First-principles data

formula	symmetry	case	theory	remark	result
surface reaction CH<sub>3</sub>CH<sub>2</sub>I_ads → C<sub>2</sub>H<sub>5</sub>_ads + I_ads on single-crystal Mo(110)	-	-	harmonic transition-state theory on rev-vdW-DF2	this method missed its lab check on barriers	log10 of the forward rate constant in s⁻¹ at 200 °C 10.8; log10 of the forward rate constant in s⁻¹ at 300 °C 11.3; log10 of the forward rate constant in s⁻¹ at 400 °C 11.5; log10(k<sub>rev</sub>/s⁻¹) at 300 °C, per site at unit coverages -6.2; log10 of the reactive uptake coefficient per gas-surface collision at T = 300 °C 0.0
oxidation of the Ge–Si bond in the SiGe cluster model Ge(SiH<sub>3</sub>)<sub>2</sub>F-SiH<sub>3</sub> by HO<sub>2</sub>⁻ in water	-	reactants plus 3 explicit H2O, etchant conc. 1 M, multistep oxidative route	ωB97M-V/SMD//B3LYP-D4	this method missed its lab check	reactant complex (RC) electronic energy relative to infinitely separated reactants -42.6 kJ/mol; electronic energy of the first intermediate relative to the separated reactants (with the bond whole) -66.6 kJ/mol; electronic energy ΔE of the second TS (rupture of the Ge–Si bond) measured from the separated reactants -53.4 kJ/mol; electronic energy of the second intermediate relative to the separated reactants (with the bond broken and nothing in its place) -82.9 kJ/mol; electronic energy of the third transition state relative to the separated reactants (Ge-O forms and O-O breaks) -32.7 kJ/mol; ΔE<sub>elec</sub> of the product complex vs. separated reactants -528.7 kJ/mol
In-doped wurtzite GaN with In on 16.7% of cation sites	-	(0001) epitaxial film, -1% biaxial strain, alloy modeled by one Ga<sub>40</sub>In<sub>8</sub>N<sub>48</sub> SQS	DFT (PBEsol)	not checked against measurements	lattice parameter a 3.208 Å; lattice constant c 5.300 Å
reaction NbCp(CO)4(g) + 11/3 SiH2I2(g) → NbSi2(s) + 5/3 SiI4(g) + 5/3 CH3CCH(g) + 4 CO(g) + 5/2 H2(g) + 2/3 HI(g)	-	-	RPBE//rev-vdW-DF2	this method missed its lab check, putting depositions too far uphill	ZPE-uncorrected reaction energy (electronic energies only) 4.26 eV; reaction free energy at 200 °C with each gas at 1 bar 0.33 eV; reaction free energy at 300 °C with each gas at 1 bar -0.43 eV; reaction free energy at 400 °C with each gas at 1 bar -1.18 eV
wz-Al<sub>0.75</sub>Sc<sub>0.25</sub>N with Hf and compensating vacancies on 6.25% and 2.08% of the cation lattice sites, respectively	-	(0001) epitaxial film, -1% biaxial strain, alloy modeled by one Al<sub>32</sub>Sc<sub>12</sub>Hf<sub>3</sub>N<sub>48</sub> SQS	r2SCAN meta-GGA	not checked against measurements	lattice parameter a 3.244 Å; lattice constant c 4.997 Å
Si<sub>0.5</sub>Ge<sub>0.5</sub>(100)-(2×1) with one H per dimer atom	-	etch step (*Ge)2Ge(OH)2 + H2O(g) + H2O(g) → (*Ge)Ge(OH)3 + *GeH + H2O(g) (H2O breaking the Ge-Ge back bond, with a second H2O as the proton's relay; once the site has reacted with 1 H2O), 1.22 nm^2 surface supercell	r²SCAN+rVV10	one random arrangement of the alloy	length of the newly formed Ge-O bond in the product 1.79 Å; length of the newly formed Ge-H bond in the product 1.53 Å
RhBe	Pm-3m	-	LAK	not checked against measurements	ρλ at constant λ 5.64 ×10⁻¹⁶ Ω m²
HfO2	Pca21	N on O's site, charge 0, spin 1/2, on the O site with 3 Hf at a mean 2.10 Å, about C1 symmetry, nucleus: Hf with 1 N at 2.10 Å and 6 O at 2.11 to 2.24 Å, 2.1 Å from the atom with the most spin	r²SCAN on HSE06 geometries	the electron may be partly the host's own	Voronoi atomic spin population ρ -0.004 electrons
tetragonal PbTiO<sub>3</sub>(001) thin film (space group P4mm) with chromium (001) top and bottom electrodes shorted together	-	17 cation planes thick, ending in TiO2, bcc Cr strained to fit the film, abrupt single-domain model, planes counted from the interface that the polarization points away from	r²SCAN+rVV10	not checked against measurements	out-of-plane polar cation–anion displacement in cation layer 7 0.30 Å; out-of-plane polar cation–anion displacement in cation layer 8 0.40 Å; out-of-plane polar cation–anion displacement in cation layer 9 0.30 Å; out-of-plane polar cation–anion displacement in cation layer 10 0.39 Å; out-of-plane polar cation–anion displacement in cation layer 11 0.30 Å; out-of-plane polar cation–anion displacement in cation layer 12 0.39 Å
acetone adsorbed on hydroxylated anatase TiO2(001), with 4.7 terminal OH per nm²	-	coverage 0.78 per nm², reacted: C3H7O2 (with OH from the surface, on Ti)	ωB97M-V//r²SCAN+rVV10	not checked against measurements; the real surface's reconstruction is left out; other products may be lower	reactive adsorption energy from the gas (negative if exothermic) -0.88 eV
C<sub>2</sub>H<sub>4</sub>O<sub>3</sub> in water	-	singlet, protonated at alcohol O and carboxyl O; ligand, in any protonation state: glycolate	ωB97M-V/SMD//B3LYP-D4 with no outer waters	-	intrinsic atomic orbital (IAO) charge of the most negative donor atom -0.62 e; IAO charge on the most positive H 0.424 e
HF<sub>2</sub>⁻-induced rupture of the Si–O linkage of Si(OH)<sub>2</sub>F-OH in aqueous medium	-	explicit solvation by 3 further H2O, 1 mol dm⁻³ etchant, by an associative mechanism	ωB97M-V/SMD//B3LYP-D4	this method missed its lab check	reactant complex (RC) electronic energy relative to infinitely separated reactants -64.0 kJ/mol; electronic energy of the first transition structure (Si–F formation accompanied by H transfer) measured from the reactants at infinite separation -37.6 kJ/mol; electronic energy change from the separated reactants to the first intermediate (adduct) -70.5 kJ/mol; TS2 electronic energy (2 × H transfer, vs. free reactants) -36.8 kJ/mol; E<sub>el</sub>(INT2, adduct) − E<sub>el</sub>(separated reactants) -58.9 kJ/mol; third-step (Si–O bond scission) transition-state electronic energy relative to the reactants at infinite separation -51.2 kJ/mol
bare W(110)	-	tetrakis(ethylmethylamido)hafnium adsorbed on a full inhibitor layer of trimethoxy(propyl)silane (bound by Si(nPr)(OMe)3 → SiC5H13O2* + CH2O* + ½ H2; 2.0 per nm²), 1.48 nm² cell	rev-vdW-DF2//r²SCAN+rVV10	not checked against measurements	E<sub>ads</sub> of the molecule (negative = bound) -0.86 eV
first transition state in the aqueous cleavage of the Ga-O bond of Ga(OH)2(H2O)-OZn(OH)(H2O)2 (a cluster model of an oxide of In, Ga, Zn or Sn, such as IGZO or ITO) by HF	-	3 further explicit waters, etchant at 1 mol/L, a path on which the metal first binds the new group; at this point: Ga-F forms	ωB97M-V/SMD//B3LYP-D4	-	Wiberg bond index of the Ga–O bond to the leaving group 0.52; charge of the central Ga in Knizia's intrinsic atomic orbital scheme 1.31 e; IAO partial charge of the leaving oxygen atom -0.97 e; Wiberg bond index (WBI) for the incipient Ga–F bond 0.16
pristine Ir(111)	-	reacted CH2 (split into CH (on Ir) and H (on Ir)), surface coverage 0.98 nm⁻²	r²SCAN on r²SCAN+rVV10 geometries	other products may be lower	work function with the adsorbate present 5.28 eV
gaseous GaCl(NEtMe)⁺	-	singlet, cation of: chloro(ethylmethylamido)gallium	ωB97X-D3(BJ)	the ion is at best metastable	zero-point vibrational energy (ZPVE) 3.055 eV
gallium nitride (GaN)	P6<sub>3</sub>mc	Ga vacancy at the threading edge (a-type) dislocation, Burgers vector 1/3⟨11-20⟩, line along [0001], glide plane (1-100), core structure: 5/7 ring, one defect per 10.4 Å of line	HSE06 on r²SCAN geometries	not checked against measurements	(-1/-2) transition level above the bulk valence band maximum for the defect in bulk material 1.78 eV; (-2/-3) transition level above the bulk valence band maximum for the defect in bulk material 2.27 eV
a free-standing (010) film of 6 cation layers cut from polar orthorhombic (Pca21) Hf0.5Zr0.5O2	-	polar axis c, Hf and Zr in alternate planes, with 1 HF taken up on each face per 27 Å² cell	r²SCAN+rVV10	not checked against measurements	projection of the mid-slab polar displacement onto its bulk direction, normalized by the bulk magnitude 109 %; abs. IP polar displacement, cations vs. anions, film center 0.315 Å; magnitude of the cation off-centring relative to the anions, perpendicular to the surface, at the centre of the film 0.000 Å
pristine Cu(111)	-	Cl atom (bonded to B, and to Cu of the surface; one of 3 alike) of intact adsorbed BCl3, surface coverage 1.14 nm⁻²	PBEsol ΔSCF on r²SCAN+rVV10 geometries	its lab check passed, but had no case like this	Fermi-referenced Cl 2p3/2 XPS binding energy calibrated to a single measured peak 199.16 eV
gaseous RuI(CO)4	-	name: tetracarbonyliodoruthenium	binary-encounter-Bethe (BEB) theory on Hartree-Fock orbitals with an ωB97M-V threshold	not checked against measurements; Hartree-Fock's electronic state may differ from DFT's	peak electron-impact TICS 19.2 Å²; electron kinetic energy at the ionisation cross-section peak (E<sub>peak</sub>) 81 eV
monoclinic HfO2(001) on amorphous SiO2	-	O atom (bonded to 2 Hf at 2.05 to 2.09 Å and 1 La at 2.25 Å; bonded to the added La; 2.0 Å into the monoclinic HfO2 from the interface) at an O vacancy with 2 La in place of 2 Hf beside it (charge 0; 0.9 Å into the monoclinic HfO2 from the interface) in a stack	PBEsol ΔSCF on HSE06 geometries	atoms' shifts narrowly missed their lab check; one small model of the interface; includes a wider rearrangement of the stack	O 1s BE shift vs. the same atom without the defect -0.05 eV; O 1s chemical shift due to initial-state effects, relative to the same atom in the defect-free system -0.01 eV; final-state relaxation contribution to the O 1s BE shift vs. the same atom with no defect -0.04 eV
β-Si<sub>3</sub>N<sub>4</sub>(0001) termination carrying 6.0 NH<sub>2</sub> + 6.0 NH per nm²	-	N atom (in C4H12NSi; bonded to 2 C and Si; accepting an H bond from N) of the adsorbed product of the step N-H* + SiMe2(NMe2)2 → N-SiMe2(NMe2)* + HNMe2, surface coverage 0.67 nm⁻²	HSE06 ΔSCF on r²SCAN+rVV10 geometries	its lab check passed, but had no case like this; the product may have lower forms	N 1s binding energy (referenced to the vacuum level of the adsorbate-free surface, calibrated to one measured line) 402.72 eV; N 1s relative binding energy (substrate line set to zero) 2.28 eV
Ru(0001) + 1.0 Br nm⁻² (terrace)	-	etch step *RuBr + *Br → RuBr2(g) (the Ru is an adatom, and takes Br from the terrace), 1.01 nm^2 surface supercell	RPBE//r²SCAN+rVV10	not checked against measurements; a higher saddle may lie on the way; its electronic state is in doubt	barrier height 0.15 eV
CNH<sub>2</sub>* → NH<sub>2</sub>* + C* on Al/Ni-terminated NiAl(110)	-	-	harmonic transition-state theory on RPBE//rev-vdW-DF2	-	log10 of the forward rate constant in s⁻¹ at 200 °C 3.7; log10 of the forward rate constant in s⁻¹ at 300 °C 5.2; log10 of the forward rate constant in s⁻¹ at 400 °C 6.3; log10(k<sub>rev</sub>/s⁻¹) at 300 °C, per site at unit coverages 4.9